Simulation summary

- Sr<sub>6</sub>V<sub>5</sub>O<sub>15</sub> (space group P1): PBE+U a-axis lattice constant 7.106 Å, lattice constant b 7.153 Å, unit cell dimension c 7.156 Å
- La<sub>2</sub>FeAlO<sub>6</sub> (space group R-3), -0.8% equibiaxial strain in (0001): DFT-PBEsol a-axis lattice constant 5.320 Å, unit cell dimension c 13.07 Å, D<sub>calc</sub> 7.098 g/cm³, mean distance to the closest neighbouring atom 2.000 Å, minimum first-shell coordination distance d<sub>min</sub> of Al 1.880 Å, maximum distance from Al to its first-shell neighbors 1.880 Å
- PtNi<sub>3</sub>Ge<sub>4</sub> (space group Cmmm), 2 GPa: DFT-PBEsol a-axis lattice constant 5.857 Å, lattice constant b 11.77 Å, unit cell dimension c 3.062 Å, D<sub>calc</sub> 10.41 g/cm³, mean distance to the closest neighbouring atom 2.561 Å, minimum first-shell coordination distance d<sub>min</sub> of Pt 2.667 Å
- GeSiO<sub>4</sub> (space group C222<sub>1</sub>), +2% equibiaxial strain in (001): DFT-PBEsol a-axis lattice constant 7.202 Å, lattice constant b 7.210 Å, unit cell dimension c 6.988 Å, D<sub>calc</sub> 3.015 g/cm³, mean distance to the closest neighbouring atom 1.648 Å, minimum first-shell coordination distance d<sub>min</sub> of Ge 1.742 Å
- Al<sub>4</sub>PAs<sub>3</sub> (space group Pmm2), +1.5% equibiaxial strain in (001): DFT-r2SCAN a-axis lattice constant 4.037 Å, lattice constant b 8.078 Å, unit cell dimension c 5.537 Å, D<sub>calc</sub> 3.344 g/cm³, mean distance to the closest neighbouring atom 2.429 Å, minimum first-shell coordination distance d<sub>min</sub> of Al 2.393 Å
- β-GaS (space group P63/mmc): PBE+D3(BJ) a-axis lattice constant 3.591 Å, unit cell dimension c 15.45 Å, D<sub>calc</sub> 3.920 g/cm³, mean distance to the closest neighbouring atom 2.341 Å, minimum first-shell coordination distance d<sub>min</sub> of S 2.341 Å, maximum distance from S to its first-shell neighbors 2.341 Å; vs experimental value: a = 3.587, c = 15.492 Å (hexagonal), density = 3.86 g/cm³ (298 K)
- face-centered cubic Ag: DFT-r2SCAN a-axis lattice constant 4.106 Å, D<sub>calc</sub> 10.35 g/cm³, mean distance to the closest neighbouring atom 2.903 Å; vs experimental value: a = 4.086 Å (fcc, 298 K), density = 10.5 g/cm³ (cubic close-packed)
- InGa2AlSb4 (space group R3m), +3% uniaxial strain along [0001]: DFT-r2SCAN a-axis lattice constant 4.395 Å, unit cell dimension c 44.65 Å, D<sub>calc</sub> 5.124 g/cm³, mean distance to the closest neighbouring atom 2.707 Å, minimum first-shell coordination distance d<sub>min</sub> of Ga 2.694 Å, maximum distance from Ga to its first-shell neighbors 2.703 Å
- Mg<sub>2</sub>CdHg<sub>3</sub>O<sub>6</sub> (space group R3), +1% equibiaxial strain in (0001): DFT-PBEsol a-axis lattice constant 6.041 Å, unit cell dimension c 17.36 Å, D<sub>calc</sub> 7.800 g/cm³, mean distance to the closest neighbouring atom 2.073 Å, minimum first-shell coordination distance d<sub>min</sub> of Cd 2.152 Å, maximum distance from Cd to its first-shell neighbors 2.239 Å
- Fe<sub>5</sub>Co<sub>4</sub>Pd (space group P4/mmm), -2% equibiaxial strain in (001): DFT-PBE a-axis lattice constant 2.741 Å, unit cell dimension c 15.71 Å, D<sub>calc</sub> 8.737 g/cm³, mean distance to the closest neighbouring atom 2.469 Å, minimum first-shell coordination distance d<sub>min</sub> of Pd 2.691 Å, maximum distance from Pd to its first-shell neighbors 2.741 Å
- Ti<sub>6</sub>NbN<sub>7</sub> (space group R-3m), 9 GPa: DFT-PBE a-axis lattice constant 2.985 Å, unit cell dimension c 51.52 Å, D<sub>calc</sub> 5.992 g/cm³, mean distance to the closest neighbouring atom 2.107 Å, minimum first-shell coordination distance d<sub>min</sub> of N 2.090 Å, maximum distance from N to its first-shell neighbors 2.189 Å
- Co2ZrSnH6 (space group Amm2), +1.6% biaxial strain in the (001) plane: DFT-PBEsol a-axis lattice constant 4.566 Å, lattice constant b 3.445 Å, unit cell dimension c 10.91 Å, D<sub>calc</sub> 6.458 g/cm³, mean distance to the closest neighbouring atom 1.727 Å, minimum first-shell coordination distance d<sub>min</sub> of H 1.544 Å